ScO2 (C2/m), phosphorus-for-oxygen substitution (next to 4 Sc), site fraction 1/16 by B3LYP → calculated widest gap in the density of states around E_F 2.247 eV, calculated occupied-unoccupied gap 2.247 eV, cell spin magnetic moment 1 Bohr magnetons, maximum local spin moment 0.169 Bohr magnetons
W2S3Se (Pc), 2D sheet, 1L by PBEsol (remark: doubtful) → electron affinity 3.54 eV
CaGeP2O8 (C2/c) by r2SCAN → lattice constant a 15.70 Å, length of lattice vector b 5.084 Å, unit cell dimension c 7.782 Å
Hf2Pt9Ga (P4/mmm), neutral missing hafnium atom, 24 atoms/cell by r2SCAN → electronic DOS in a window of about ±0.4 eV centered on the Fermi energy 0.624 states/eV per atom